Calculated properties

formula & symmetry & system & theory & remark & result \\
\hline
product complex of the gas-phase ligand exchange Cu(acac)2 + Zn(C2H5)2 → Cu(C2H5)(acac) + Zn(C2H5)(acac) & - & doublet; acac: acetylacetonate & r²SCAN-D4//ωB97X-D3(BJ) & not checked against measurements & enthalpy at 298 K with respect to the infinitely separated reactants -66.0 kJ/mol \\
aqueous cleavage of the Si-N bond of Si(OH)3-NH2 (a cluster model of silicon nitride) by water (helped by acetic acid) & - & 3 added explicit waters, c(etchant) = 1 mol/L, along the associative path & r²SCAN-D4/SMD//B3LYP-D4 & this method missed its lab check & free energy of the pre-reaction complex with respect to the isolated reactants at 25 °C -7.5 kJ/mol; ΔG at 25 °C from the separated reactants to the first transition state (Si–O bond formation with hydrogen transfer) 6.7 kJ/mol; ΔG(separated reactants → intermediate adduct) at 25 °C -18.9 kJ/mol; Gibbs energy at 25 °C of the second transition state, where the silicon–nitrogen bond breaks, referenced to infinitely separated reactants -4.3 kJ/mol; free energy of the product complex with respect to the isolated reactants at 25 °C -68.5 kJ/mol \\
a-Al2O3 with a surface OH coverage of 7.2 per nm² & - & Mo(CO)6 adsorbed on a full inhibitor layer of bis(dimethylamino)dimethylsilane (bound by SiMe2(NMe2)2 + H* → SiC4H12N* + C2H7N; 1.8 per nm²), lateral cell area: 1.11 nm² & transition-state theory on optB88-vdW//r²SCAN+rVV10 & not checked against measurements; one patch of a glass that a learned potential made; the slab has a lower form; with estimated vibrations & Arrhenius parameter E_a of molecular desorption at 250 °C 0.60 eV; log10 of the first-order rate constant for molecular desorption in s⁻¹ at 150 °C 9.3; log10 of the first-order rate constant for molecular desorption in s⁻¹ at 250 °C 10.7; log10 of the first-order rate constant for molecular desorption in s⁻¹ at 350 °C 11.6 \\
Dy2O3 & Ia-3, No. 206 & tantalum interstitial & G0W0@r²SCAN + r²SCAN relaxation energies & a lower state may be missing; spin-orbit coupling matters here, and is left out; less sure for a partly filled d or f shell; the host's gap may be too narrow; not converged with the cell's size; not checked against measurements & (0/−1) defect level above the top of the valence band 5.20 eV \\
polar orthorhombic (Pca21) Hf0.5Zr0.5O2 with Mn on 9.38% of the cation sites and compensating vacancies on 4.69% of the O sites & - & stress-free, Zr15Hf14Mn3O61 SQS supercell, one configuration & HSE06 hybrid DFT & - & mean static dielectric constant at fixed strain 24.5; static k value along the long a-axis at fixed strain 20.5; ε_b at fixed strain (static) 24.6; static k value along the polar c axis at fixed strain 28.5 \\
amorphous 2:3:1 indium-gallium-zinc oxide & - & In atom (bonded to 6 O; 3.79 Å from the defect) at an O vacancy holding one H (charge +1; as H on metal; the missing O was bonded to 1 In and 2 Ga; nearest metals Ga at 1.8 Å, In at 2.2 Å, Ga at 2.9 Å, Ga at 3.4 Å and Ga at 3.6 Å) & LAK on r²SCAN geometries & such values missed their lab check, which had only other elements; a learned potential made the glass; includes a lasting rearrangement of the glass & ¹¹⁵In C_Q -220 MHz \\
Si(001)-(2×1):H & - & reaction Si3H8(g) + H* → SiH3* + Si2H6(g) (exchange with a surface group; the molecule's Si atom gives one of its own H atoms to the leaving group, and takes the surface's) at a surface Si atom, 2.36 nm² slab cell & rev-vdW-DF2//r²SCAN+rVV10 & not checked against measurements & pre-reaction adsorption energy, negative when bound -0.45 eV; E_rxn (separated products vs. separated reactants) -0.26 eV; reaction energy excluding product desorption (separated reactants to adsorbed products) -0.53 eV; desorption energy of the gaseous product 0.27 eV \\
α-cristobalite SiO2(101) surface with 4.9 single silanol groups per nm² & - & C atom (in a molecule with no bond to the surface; bonded to 2 H, C and Ru; one of 2 alike) of intact adsorbed (2,4-dimethylpentadienyl)(ethylcyclopentadienyl)ruthenium, θ = 0.61 nm⁻² & HSE06 ΔSCF on r²SCAN+rVV10 geometries & its lab check passed, but had no case like this & C 1s BE (vs. E_vac of the adsorbate-free surface, one-point calibration to experiment) 289.18 eV \\
biaxially strained H-passivated Si(001)-2×1 (ε = −3.0%) & - & neutral Pb atom on Si's site, periodic cell with a 2.22 nm² cross section & rev-vdW-DF2//r²SCAN+rVV10 & r2SCAN+rVV10 missed its lab check & segregation energy from the ninth atomic layer to the sixth atomic layer (negative if favourable) -0.02 eV \\
lone Ir atom adsorbed on Ta(110) with both in-plane lattice constants expanded by 1.5% & - & - & RPBE & not checked against measurements & lowest hopping diffusion barrier 0.768 eV \\
amorphous InGaZnO4 & - & Ga atom (bonded to 4 O; 3.14 Å from the defect) at an O vacancy (charge +2; the missing O was bonded to 3 In and 1 Zn; nearest metals Zn at 1.7 Å, In at 2.2 Å, In at 2.3 Å, Ga at 3.1 Å and Ga at 3.3 Å) & r2SCAN meta-GGA & such values missed their lab check; a learned potential made the glass; includes a lasting rearrangement of the glass & C_Q(⁷¹Ga) 10.4 MHz; asymmetry parameter η of the electric field gradient tensor 0.68 \\
uncovered (0001) face of ruthenium & - & C atom (bonded to 3 H and Al, and to Ru of the surface; one of 2 alike) of intact adsorbed AlMe2(OiPr), θ = 0.99 nm⁻² & r²SCAN ΔSCF on r²SCAN+rVV10 geometries & its lab check passed, but had no case like this; at best metastable, as a reacted form is lower & binding energy E_b of the carbon 1s level with respect to the Fermi energy after calibration to one experimental line 283.46 eV \\
free pair of neutral argon and titanium atoms & - & lowest state found, E(AB) − E(A) − E(B) & scalar-relativistic CCSD(T) & not checked against measurements & E_int at R = 2 Å 2.220 eV; E_int at R = 2.2 Å 1.190 eV; E_int at R = 2.4 Å 0.724 eV; E_int at R = 2.6 Å 0.483 eV; E_int at R = 2.8 Å 0.331 eV; E_int at R = 3 Å 0.222 eV \\
gas-phase reaction ZrCp2Cl2 + H2O → ZrCp2Cl(OH) + HCl & - & - & ωB97M-V//PBE0-D3(BJ) & not checked against measurements; the saddle lies below the separated products; the barrier from the reactants' complex may be much higher & ΔH‡ (298 K), one step, relative to separated reactants 23.0 kJ/mol; activation Gibbs energy ΔG‡ at 298 K and 1 bar for a single step, with separated reactants as the zero of energy 70 kJ/mol; activation Gibbs energy ΔG‡ at 500 K and 1 bar for a single step, with separated reactants as the zero of energy 102 kJ/mol; activation Gibbs energy ΔG‡ at 700 K and 1 bar for a single step, with separated reactants as the zero of energy 135 kJ/mol \\
AlN & P6_3mc, No. 186 & 30° basal-plane Shockley partial, Burgers vector 1/3⟨1-100⟩, line along ⟨11-20⟩, glide plane (0001), core structure: shuffle set, without the glide set's core column, dipole array with cores 14 Å apart & r2SCAN meta-GGA & not checked against measurements & θ_min at the N core 97 °; maximum bond angle at the N core 124 °; lower bound of the signed atomic volume change (Voronoi, vs. bulk) at the nitrogen core -2.5 %; max. ΔV/V_bulk of the atomic Voronoi cells at the N core 38.5 % \\
reaction Cu(hfac)2* → Cu(CF3C(O)CC(CF3)O)(hfac)* + H* on Al-terminated θ-CuAl2(001) & - & hfac: hexafluoroacetylacetonate & rev-vdW-DF2 & the surface itself rearranges; it probably has a faster way to split & d_TS(C-H), breaking bond 1.80 Å; ν_imag of the transition state (magnitude, slab frozen) 1317 cm-1; net atomic Bader charges summed over the adsorbate in the transition state -6.15 e; zero-point energy correction to the forward activation energy -0.23 eV \\
amorphous In2O3 & - & In atom (with a share of the trapped electrons; neighbours O at 2.07, 2.08 and 2.16 Å; nearest metal In at 3.05 Å; 1.76 Å from the defect) at an O vacancy (charge 0; the missing O was bonded to 4 In; nearest metals In at 1.8 Å, In at 2.2 Å, In at 2.9 Å, In at 3.0 Å and In at 3.1 Å) & HSE06 on r²SCAN geometries & such values missed their lab check, which had only other elements; a learned potential made the glass; it may ionize in a larger cell; includes a lasting rearrangement of the glass & ¹¹⁵In C_Q 223 MHz; asymmetry parameter η of the electric field gradient tensor 0.17 \\
amorphous 4:2:3 indium-gallium-zinc oxide & - & In atom (bonded to 6 O at 2.10 to 2.36 Å), melt-quench model no. 4, without defects & LAK on r²SCAN geometries & such values missed their lab check, which had only other elements; a learned potential made the glass & ¹¹⁵In C_Q 210 MHz \\
aqueous cleavage of the Si-O bond of Si(OH)3-OPO(OH)2 (a cluster model of phosphosilicate glass) by F⁻ & - & 3 added explicit waters, c(etchant) = 1 mol/L, along the associative path & ωB97M-V/C-PCM//B3LYP-D4 & this method missed its lab check & overall free-energy barrier ΔG‡ (25 °C, largest climb from the reactants or any earlier minimum) 29.1 kJ/mol; log10(k_Eyring/s⁻¹) per bond at 25 °C with 1 mol/L etchant 7.7 \\
bare Pt(111) & - & one impact of a neutral 4 eV Xe atom, incident at 45° from the normal, on a line that passes 1.34 Å from Pt at the top and 1.03 Å from Pt at the top, slab at 0 K, depths below the host's highest atom, negative above it & r²SCAN molecular dynamics & one trajectory, not a mean & instantaneous slab kinetic energy (t = 436.1 fs) 0.80 eV; instantaneous slab kinetic energy (t = 478.1 fs) 0.48 eV \\
dissociative attachment of a free electron to PdI2 (gas phase, products PdI⁻ and I) & - & - & ωB97M-V//ωB97X-D3(BJ) & not checked against measurements & thermochemical threshold at 0 K -0.86 eV \\
NH3* + F* → NH2* + HF* on Rh(111) & - & - & RPBE//rev-vdW-DF2 & a lower minimum lies just before the saddle & reaction barrier referenced to the separately adsorbed reactants 0.64 eV \\
aqueous cleavage of the Hf-O bond of Hf(OH)3-OAl(OH)2(H2O) (a cluster model of doped or mixed HfO2) by OH⁻ & - & 3 additional explicit water molecules, 1 M etchant, hydrolysis & LC-ωPBE-D3(BJ)/SMD//B3LYP-D4 & this method missed its lab check; includes the metal's uptake of water; the metal may hold too few waters; forms with a further bridge, which can be much lower, were left out & free energy of the pre-reaction complex with respect to the isolated reactants at 25 °C -102.2 kJ/mol; activation free energy ΔG‡ for breaking the Hf-O bond at 25 °C (referenced to infinitely separated reactants) -56.4 kJ/mol; free energy of the product complex with respect to the isolated reactants at 25 °C -95.4 kJ/mol \\
amorphous HfO2 with 6.7 OH per nm² & - & reaction O-H* + HfCp(NMe2)3 → O-Hf(C5H5)(NMe2)2* + HNMe2 (HfCp(NMe2)3 = (cyclopentadienyl)tris(dimethylamido)hafnium) at a full inhibitor layer of 2,2,6,6-tetramethyl-3,5-heptanedione (enol) (bound by Hthd + OH* → C11H19O2* + H2O; 1.7 per nm²), less one molecule per cell,, 1.19 nm² cell & rev-vdW-DF2//r²SCAN+rVV10 & not checked against measurements; one patch of a glass that a learned potential made & E_TS − E(separated reactants) -0.55 eV; activation energy E_a referenced to the adsorbed state 0.36 eV; E_TS(inhibited) − E_TS(uninhibited), each at its best site 0.85 eV; reaction energy to the adsorbed products, relative to the separated reactants -1.30 eV; reaction energy including product desorption, relative to the separated reactants -1.16 eV \\